Computed values

Compound; Symmetry; Case; Method; Remark; Result
monoclinic HfTeSe4; P2/m; -; r2SCAN+rVV10; -; "BTE-calculated LTC along the a axis at 300 K using r2SCAN 1.36 W/m·K; phonon thermal conductivity along b at 300 K from r²SCAN Boltzmann transport calculations 5.97 W/m·K; c-axis phonon thermal conductivity κ_ph at T = 300 K (Boltzmann transport equation, r²SCAN meta-GGA) 5.83 W/m·K; κ-weighted median phonon MFP (r2SCAN, BTE, 300 K) 69.0 nm; isotopically pure average lattice thermal conductivity at 300 K (r2SCAN, BTE) 4.41 W/m·K; four-phonon contribution to the total scattering rate of heat-carrying phonons at 300 K (BTE, r2SCAN) 9.4 %"
orthorhombic Pd3Pb2Te2; Pmmn; -; r2SCAN+rVV10; -; net magnetic moment μ 0.00 μ_B/atom
monoclinic Cu2SiTe3; Cc; -; r2SCAN+rVV10; -; "max. k_t² 0.3 %; maximum longitudinal piezoelectric coefficient d_33 2.92 pC/N; maximum longitudinal piezoelectric constant e_33 0.24 C m⁻²; largest transverse piezoelectric stress coefficient e31,f of a film clamped in plane 0.14 C m⁻²; maximum piezoelectric voltage constant g_33 18.3 mV m/N; maximum energy harvesting figure of merit e31,f²/ε 0.1 GPa"
orthorhombic Mg2HgS3; Fdd2; -; Boltzmann equation in r2SCAN; -; "κ_L anisotropy (max/min) at 300 K from the r²SCAN phonon BTE 1.05; lowest directional κ_L at 300 K (r2SCAN, phonon BTE) 1.71 W/m·K; average phonon broadening relative to mode frequency at 300 K from the BTE with the r2SCAN functional 2.40 %; r²SCAN-calculated mean κ_ph at 300 K 1.8 W/m·K"
Sc2IrO6; P42/mnm; -; r2SCAN meta-GGA; -; "κ-weighted median phonon MFP (r2SCAN, BTE, 300 K) 66.0 nm; four-phonon contribution to the total scattering rate of heat-carrying phonons at 300 K (BTE, r2SCAN) 4.1 %"
cubic ordered Mg0.25Cd0.75Te; P-43m; -; r2SCAN+rVV10; -; lattice thermal conductivity along the most conductive direction at 300 K (BTE, r2SCAN) 4.19 W/m·K
tetragonal SrV4O9; P4/n; temperature: 300, mass of: Sr, mass: 300.0; Boltzmann equation in the hybrid HSE06, with Sr's mass set to 300; without scattering by spins; "HSE06 phonon thermal conductivity in the b direction at 300 K from Boltzmann transport theory with one element's mass artificially altered 5.06 W/m·K; c-axis κ_L at 300 K (HSE06, phonon BTE, one element's mass modified) 2.30 W/m·K"
cubic BeTe (beryllium telluride); F-43m; temperature: 300; r2SCAN+rVV10; -; c-axis phonon thermal conductivity κ_ph at T = 300 K (Boltzmann transport equation, r²SCAN meta-GGA) 83.50 W/m·K